Simulation summary

Within GGA-PBEsol, a Ti dopant on an Ag site in L1₂-ordered Pt3Ag (1 in 8) is found to have a density of electronic states g(E) within roughly 0.4 eV on either side of the Fermi level of 0.850 states/eV per atom. Within HSE, a (001) slab of YNbSi (space group No. 139) (15.5 Å film) is found to have a density of electronic states g(E) within roughly 0.2 eV on either side of the Fermi level of 0.584 states/eV per atom. Within HSE, a neutral vacant Ti site in Ti2Co (space group No. 140) (24-atom cell) is found to have a density of electronic states g(E) within roughly 0.4 eV on either side of the Fermi level of 0.736 states/eV per atom. A (10-10) slab of CaCu2Ge (space group No. 194) (7.1 Å film) was studied in HSEsol (remark: doubtful), where its density of electronic states g(E) within roughly 0.2 eV on either side of the Fermi level equals 0.161 states/eV per atom. Y2Fe3Si (space group No. 194) was studied in GGA-PBEsol (remark: without LO-TO splitting), where its highest-frequency Γ mode without LO–TO splitting equals 295 cm^-1. Within r²SCAN, a (110) slab of Zr2TiNb2N5 (space group No. 107) (6.6 Å film) (remark: doubtful: the cell's symmetry or starting geometry may have kept it from a lower structure) is found to have a workfunction of 2.43 eV. Within GGA-PBEsol, CoNiCu6Al4 (space group No. 12) is found to have a ρ_calc of 6.770 g/cm3, a mean NN distance of 2.533 angstrom, an a-axis length of 24.91 angstrom, a lattice constant b of 2.640 angstrom, a unit cell dimension c of 4.603 angstrom and a β (conventional cell) of 100.5 degrees. Within optB88-vdW, neutral interstitial Au in PtAu7 (space group No. 225) (32-atom cell) is found to have a density of electronic states g(E) within roughly 0.4 eV on either side of the Fermi level of 0.288 states/eV per atom.